{"formula": "SnONH", "sg": "Pnma", "case": "(110) surface", "xc": "r2SCAN+rVV10", "surface energy per unit area [J/m2]": 1.12}
{"formula": "LiH", "sg": "P6_3/mmc", "case": "(0001) slab", "xc": "DFT (r2SCAN)", "surface energy per unit area [J/m2]": 0.28}
{"formula": "NaY2RuIrH12", "sg": "R3m", "case": "(01-18) surface", "xc": "DFT (r2SCAN)", "surface energy per unit area [J/m2]": 0.78}
{"formula": "WAgO3", "sg": "Pm-3m", "case": "(210) slab", "xc": "DFT (r2SCAN)", "surface energy per unit area [J/m2]": 1.01}